Calculated properties

Al₂SiO₅ (space group Cmcm) by DFT-r2SCAN → formation energy -3.15 eV per atom; vs lab value: Al2SiO5 (sillimanite, Pnma): formation enthalpy = -2585.8 kJ/mol (298.15 K)
ZnCaPI (space group R3m) by r2SCAN+SOC (remark: doubtful: it includes the strain energy of another functional's geometry) → formation energy -1.12 eV per atom
InPO3 (space group R3m) by rev-vdW-DF2 → formation energy -1.67 eV per atom
IrH₃ (space group R3̄c) by SevenNet-l3i5 (machine-learned potential) → formation energy 0.30 eV per atom